Calculated properties

PBEsol predicts that Br substituting for Te in Hf6NiTe2 (P31m) (1 in 6) has a ΔE_sub of 1.53 eV.

PBEsol predicts that Si substituting for As (site 1 of 3) in Pb2As3O6Br (P21/m) (1 in 12) has a ΔE_sub of -1.20 eV.

PBEsol gives Pb on the Si site in B2 iron monosilicide (1 in every 16 substituted) a ΔE_sub of 5.27 eV.

vdW-DF3-opt1 gives S on the Te site in wurtzite cadmium telluride (1 in every 18 substituted) a ΔE_sub of -0.48 eV.

r2SCAN+rVV10 gives Sr on the Ba site (site 1 of 2) in barium titanate (C222_1, #20) (1 in every 6 substituted) a ΔE_sub of 0.13 eV.

SevenNet-l3i5 (machine-learned potential) gives Co on the Cu site in Cu3AsS4 (P-43m, #215) (1 in every 12 substituted) a ΔE_sub of -0.11 eV.

HSE06 predicts that As substituting for C in RbC2O2 (P-1) (1 in 12) (remark: doubtful: it includes the strain energy of another functional's geometry) has a ΔE_sub of 2.02 eV.

r2SCAN gives Se on the O site (site 1 of 3) in keatite (silica) (P4_32_12, #96) (1 in every 24 substituted) (remark: doubtful: the cell isn't fully relaxed) a ΔE_sub of 4.40 eV.

SCAN+rVV10 gives Mg on the Ag site in LaAgCdP2 (lanthanum silver cadmium phosphide) (P3m1, #156) (1 in every 9 substituted) (remark: doubtful: it includes the strain energy of another functional's geometry) a ΔE_sub of -0.60 eV.

PET-OMAD-S (machine-learned potential) gives Zr on the Ta site in Ti-Ta-Ru compound Ti3TaRu2 (P4/mmm, #123) (1 in every 4 substituted) a ΔE_sub of 0.15 eV.

PBEsol gives As on the Te site (next to 6 Pb) in PbSnSeTe (R-3m, #166) (1 in every 8 substituted) (remark: doubtful) a ΔE_sub of 0.91 eV.

PET-OMAD-S (machine-learned potential) predicts that Au on the Ta site in tantalum disulfide (R-3m, #166) (1 in every 8 substituted) (remark: doubtful: it includes the strain energy of another functional's geometry) has a ΔE_sub of 4.45 eV.

PBEsol predicts that Ga substituting for Al (11-fold site) in MgPtAl5 (P4/mmm) (1 in 20) has a ΔE_sub of 0.11 eV.

PET-OMat-S (machine-learned potential) predicts that Ge on the P site (site 5 of 6) in InGa4BP6 (P3m1, #156) (1 in every 24 substituted) has a ΔE_sub of 1.63 eV.

HSE06 predicts that Cd on the In site (site 2 of 3) in In3Ga2Al3P8 (indium gallium aluminum phosphide) (Cm, #8) (1 in every 6 substituted) (remark: doubtful: it includes the strain energy of another functional's geometry) has a ΔE_sub of 1.43 eV.

r2SCAN gives Re substituting for Mn (next to 12 Ni) in Mn2FeCo2Ni7 (P4mm) (1 in 8) a ΔE_sub of 1.09 eV.

SevenNet-0 (machine-learned potential) predicts that Te on the I site in Rb3OI (Pm-3m, #221) (1 in every 7 substituted) has a ΔE_sub of 0.87 eV.

SCAN+rVV10 predicts that Sb on the Al site in alumina (Pbcn, #60) (1 in every 16 substituted) (remark: doubtful: it includes the strain energy of another functional's geometry) has a ΔE_sub of 7.98 eV.

r2SCAN predicts that P on the Te site (site 3 of 3) in zirconium tritelluride (P2_1/m, #11) (1 in every 24 substituted) (remark: doubtful: it includes the strain energy of another functional's geometry) has a ΔE_sub of 1.54 eV.

PBEsol predicts that Re on the Mg site in magnesium oxide (1 in every 27 substituted) has a ΔE_sub of 7.74 eV.

WC predicts that Rh on the Ga site in digallium pentatelluride (I4/m, #87) (1 in every 8 substituted) (remark: doubtful: it includes the strain energy of another functional's geometry) has a ΔE_sub of 1.28 eV.

BEEF-vdW gives Ag substituting for Bi in tetragonal scheelite BiVO4 (I41/a) (1 in 4) a ΔE_sub of 5.01 eV.

AM05 predicts that Mo on the Sb site (site 2 of 2) in La8Sb5Te (I-4, #82) (1 in every 10 substituted) (remark: doubtful: it includes the strain energy of another functional's geometry) has a ΔE_sub of 4.48 eV.

PET-OMat-S (machine-learned potential) predicts that Co on the Rh site in A15 Nb3Rh (1 in every 8 substituted) has a ΔE_sub of 1.06 eV.

PET-OMat-S (machine-learned potential) predicts that Fe substituting for Cu in Ba3Au4Cu2 (C2/m) (1 in 6) has a ΔE_sub of 1.39 eV.

PBEsol gives Fe on the Pd site in Pt-Pd-Ag compound PtPd6Ag (Fm-3m, #225) (1 in every 24 substituted) a ΔE_sub of -0.38 eV.

PBEsol predicts that Mg on the Ca site (17-fold site) in CaSi3 (calcium silicide) (I4/mmm, #139) (1 in every 16 substituted) has a ΔE_sub of 1.67 eV.

PET-MAD-S 1.6 (machine-learned potential) gives Ta on the Zr site (next to 6 S) in Zr3S3Se2Te (P3m1, #156) (1 in every 12 substituted) (remark: doubtful: it includes the strain energy of another functional's geometry) a ΔE_sub of 2.36 eV.

HSE06 gives I on the Te site (site 1 of 3) in Zn7S4Te3 (R3m, #160) (1 in every 9 substituted) (remark: doubtful: it includes the strain energy of another functional's geometry) a ΔE_sub of 1.55 eV.

r2SCAN predicts that Ir on the Rh site in Rh-Pt compound RhPt3 (I4/mmm, #139) (1 in every 8 substituted) has a ΔE_sub of 0.33 eV.

SG4 gives Ag substituting for Nb in Nb3S4 (P63/m) (1 in 12) (remark: doubtful: it includes the strain energy of another functional's geometry) a ΔE_sub of 3.34 eV.

HSE06 predicts that Ga on the Al site (site 8 of 15) in Co-Al compound Co4Al13 (Pnnm, #58) (1 in every 78 substituted) has a ΔE_sub of 0.34 eV.